ScNi4Al in No. 65 was studied in HSE03, where its D(E) averaged from about 0.2 eV below to about 0.2 eV above EF equals 0.380 states/eV per atom.
Within DFT-HSE06, Ta6Cd3Ag in No. 38 is found to have a D(E) averaged from about 0.2 eV below to about 0.2 eV above EF of 0.372 states/eV per atom.
PtAu3 in C2/m (-1.2% biaxial strain in the (001) plane) was studied in HISS+SOC, where its D(E) averaged from about 0.2 eV below to about 0.2 eV above EF equals 0.315 states/eV per atom, its average Fermi velocity equals 9.062 10⁵ m/s, its energy difference ΔE with respect to the unstrained lattice equals 1.616 meV/atom and its avg. in-plane stress (+ = tension) equals -0.896 GPa.
Within DFT-HSE06, LaCuGa2 in No. 166 is found to have a D(E) averaged from about 0.2 eV below to about 0.2 eV above EF of 0.377 states/eV per atom and an average Fermi velocity of 6.738 10⁵ m/s.